First-principles data

Within DD-PBE0 on HSE06 geometries, Fe on Ga's site next to a vacancy of N in wurtzite GaN (space group P63mc) (charge +2, spin 2, about Cs symmetry, nucleus: Ga with 3 N at 1.87 to 1.88 Å, 3.66 Å from the atom with the most spin) is found to have a nuclear quadrupole coupling constant (NQCC) of gallium-69 of 103 MHz and an atomic spin population (Voronoi partitioning) of -0.043 electrons.